## clean Mo(110) surface, C atom (in C5H5Ru; bonded to H, 2 C and Ru; one of 5 alike) of the adsorbed product of the step RuCp2 → Ru(C5H5)* + C5H5*, adsorbate coverage of 0.89 per nm²
r2SCAN ΔSCF on r2SCAN+rVV10 geometries results
remark: not checked against measurements; the product may have lower forms
core-level C 1s binding-energy shift (relative to C bonded to H, 2 C and Ru in gaseous RuCp2, after adding the adsorbate-free surface's work function): -1.00 eV
initial-state part of the C 1s shift (relative to C bonded to H, 2 C and Ru in gaseous RuCp2, after adding the adsorbate-free surface's work function): 1.07 eV
final-state (screening) part of the C 1s shift (relative to C bonded to H, 2 C and Ru in gaseous RuCp2, after adding the adsorbate-free surface's work function): -2.07 eV

## α-cristobalite SiO2(101) surface with 4.9 single silanol groups per nm², C atom (in C5H13O2Si; bonded to 3 H and O; one of 2 alike) of the adsorbed product of the step O-H* + Si(nPr)(OMe)3 → O-Si(nPr)(OMe)2* + MeOH, adsorbate coverage of 0.61 per nm²
r2SCAN ΔSCF on r2SCAN+rVV10 geometries results
remark: not checked against measurements; the product may have lower forms
core-level C 1s binding-energy shift (relative to C bonded to 3 H and O in gaseous Si(nPr)(OMe)3): 0.00 eV
initial-state part of the C 1s shift (relative to C bonded to 3 H and O in gaseous Si(nPr)(OMe)3): 0.68 eV
final-state (screening) part of the C 1s shift (relative to C bonded to 3 H and O in gaseous Si(nPr)(OMe)3): -0.68 eV

## nitrided SiO2 on the polar faces of 4H-SiC, C atom (bonded to 4 Si at 1.82 to 2.01 Å; 1.8 Å from the defect's centre; 1.2 Å into the 4H-SiC from the interface at the Si face (0001) of 4H-SiC) at a Si dangling bond (backed by three C) (charge +1; 1.1 Å into the 4H-SiC from the interface at the Si face (0001) of 4H-SiC) in a stack
r2SCAN ΔSCF on HSE06 geometries results
remark: atoms' shifts narrowly missed their lab check; one small model of the interface
core-level C 1s binding-energy shift (relative to the same atom without the defect): 0.99 eV

## clean W(110) surface, C atom (in C2H5; bonded to 2 H and C, and to 3 W of the surface) of reacted EtI (split into C2H5 (on W) and I (on W)), adsorbate coverage of 0.88 per nm²
PBEsol ΔSCF on r2SCAN+rVV10 geometries results
remark: not checked against measurements; other products may be lower
core-level C 1s binding-energy shift (relative to C bonded to 2 H, C and I in gaseous EtI, after adding the adsorbate-free surface's work function): -1.68 eV

## a-Si3N4 with 4.3 NH2/nm² and 4.3 NH/nm², C atom (in C6MoO6; bonded to O and Mo; 4.0 Å above the adsorbate-free surface's top heavy atom) of reacted Mo(CO)6 (turned into C6H2MoNO6 (with NH2 from the slab, on Si)), adsorbate coverage of 0.86 per nm²
PBEsol ΔSCF on r2SCAN+rVV10 geometries results
remark: not checked against measurements; one small patch, and a learned potential made the glass; the surface is metastable, as it has a lower form; other products may be lower
core-level C 1s binding-energy shift (relative to C bonded to O and Mo in gaseous hexacarbonylmolybdenum): -3.00 eV

## ZrO2(-111) (monoclinic, clean surface), C atom (bonded to 3 H and N; one of 2 alike) of intact adsorbed SiMe3(NMe2), adsorbate coverage of 0.75 per nm²
PBEsol ΔSCF on r2SCAN+rVV10 geometries results
remark: not checked against measurements
core-level C 1s binding-energy shift (relative to C bonded to 3 H and N in gaseous SiMe3(NMe2)): -0.51 eV

## fluorinated m-HfO2(-111) slab with 18.3 F atoms per nm² of surface, C atom (bonded to 2 H, C and S) of intact adsorbed EtSH, adsorbate coverage of 0.76 per nm²
r2SCAN ΔSCF on r2SCAN+rVV10 geometries results
remark: not checked against measurements; the surface is metastable, as it has a lower form; a bond of the surface opens
core-level C 1s binding-energy shift (relative to C bonded to 2 H, C and S in gaseous EtSH): -0.01 eV
initial-state part of the C 1s shift (relative to C bonded to 2 H, C and S in gaseous EtSH): 1.18 eV
final-state (screening) part of the C 1s shift (relative to C bonded to 2 H, C and S in gaseous EtSH): -1.19 eV

## pristine (0001) facet of α-phase Al2O3, C atom (bonded to 2 H, C and Zn, and to Al of the surface; C-C 1.54 Å, C-Zn 2.18 Å, C-surface Al 2.13 Å) of intact adsorbed ZnEt2, adsorbate coverage of 0.73 per nm²
HSE06 ΔSCF on r2SCAN+rVV10 geometries results
remark: not checked against measurements; at best metastable, as a reacted form is lower
core-level C 1s binding-energy shift (relative to C bonded to 2 H, C and Zn in gaseous ZnEt2): 0.26 eV

## Si(100)-(2×1):H with H–Si–Si–H dimers, C atom (in C4F5; bonded to 2 F and C; 3.4 Å above the adsorbate-free surface's top heavy atom) of reacted hexafluorobutadiene (split into C4F5 (on Si) and F (on Si)), adsorbate coverage of 0.85 per nm²
HSE06 ΔSCF on r2SCAN+rVV10 geometries results
remark: not checked against measurements; other products may be lower; less sure, as electrons probably drifted into a level that the hole pulls down
core-level C 1s binding-energy shift (relative to C bonded to 2 F and C in gaseous C4F6): -2.37 eV

## bare Rh(111), C atom (in C4H10AlO; bonded to 3 H and Al) of reacted AlMe2(OiPr) (split into C4H10AlO (on Rh) and CH3 (on Rh)), coverage 1.01 per nm²
r2SCAN ΔSCF on r2SCAN+rVV10 geometries results
remark: not checked against measurements; other products may be lower
core-level C 1s binding-energy shift (relative to C bonded to 3 H and Al in gaseous AlMe2(OiPr), after adding the adsorbate-free surface's work function): -1.09 eV
initial-state part of the C 1s shift (relative to C bonded to 3 H and Al in gaseous AlMe2(OiPr), after adding the adsorbate-free surface's work function): 0.87 eV
final-state (screening) part of the C 1s shift (relative to C bonded to 3 H and Al in gaseous AlMe2(OiPr), after adding the adsorbate-free surface's work function): -1.96 eV

## Ru(0001) surface with a 1/4 ML p(2×2) oxygen adlayer in hcp hollow sites, C atom (bonded to 2 H and 2 C; one of 2 alike) of intact adsorbed 3-hexyne, adsorbate coverage of 0.99 per nm²
RPBE ΔSCF on r2SCAN+rVV10 geometries results
remark: not checked against measurements
core-level C 1s binding-energy shift (relative to C bonded to 2 H and 2 C in gaseous hexyne, after adding the adsorbate-free surface's work function): -1.51 eV

## clean Si-Co-Si trilayer-terminated CoSi2(111), C atom (bonded to 2 H, and to Si and Co of the surface) of intact adsorbed CH2, adsorbate coverage of 0.91 per nm²
PBEsol ΔSCF on r2SCAN+rVV10 geometries results
remark: not checked against measurements
core-level C 1s binding-energy shift (relative to C bonded to 4 H in gaseous CH4, after adding the adsorbate-free surface's work function): -2.98 eV

## clean (100) surface of TiN, C atom (bonded to H, O and 2 C) of intact adsorbed iPrOH, adsorbate coverage of 0.86 per nm²
r2SCAN ΔSCF on r2SCAN+rVV10 geometries results
remark: not checked against measurements; the hole is probably overscreened in this small cell
core-level C 1s binding-energy shift (relative to C bonded to H, O and 2 C in gaseous iPrOH, after adding the adsorbate-free surface's work function): -1.46 eV
final-state (screening) part of the C 1s shift (relative to C bonded to H, O and 2 C in gaseous iPrOH, after adding the adsorbate-free surface's work function): -2.06 eV

## clean Ir(111) surface, C atom (bonded to 3 H and Al) of intact adsorbed AlMe2Cl, adsorbate coverage of 0.98 per nm²
PBEsol ΔSCF on r2SCAN+rVV10 geometries results
remark: not checked against measurements; partly dissociated, with a bond stretched by over 18%
core-level C 1s binding-energy shift (relative to C bonded to 3 H and Al in gaseous AlMe2Cl, after adding the adsorbate-free surface's work function): -1.39 eV

## 4H-silicon carbide, vacancy–vacancy defect pair (Va_C–Va_C), 4H polytype, charge -2, on the C site with 4 Si at 1.89 Å, atom: C with 4 Si at 1.85 to 2.25 Å, 3.0 Å from the defect
r2SCAN ΔSCF results
remark: such values missed their lab check
core-level C 1s binding-energy shift (relative to the same site in the perfect crystal): -1.25 eV
core-level C 1s binding-energy shift (relative to the mean over C's sites in the perfect crystal): -1.27 eV
initial-state part of the C 1s shift (relative to the same site in the perfect crystal): -0.82 eV
final-state (screening) part of the C 1s shift (relative to the same site in the perfect crystal): -0.43 eV

## clean (100) surface of MgO, C atom (bonded to H and 2 O, and to O of the surface) of intact adsorbed HCOOH, adsorbate coverage of 0.71 per nm²
PBEsol ΔSCF on r2SCAN+rVV10 geometries results
remark: not checked against measurements; at best metastable, as a reacted form is lower
core-level C 1s binding-energy shift (relative to C bonded to H and 2 O in gaseous HCOOH): -2.47 eV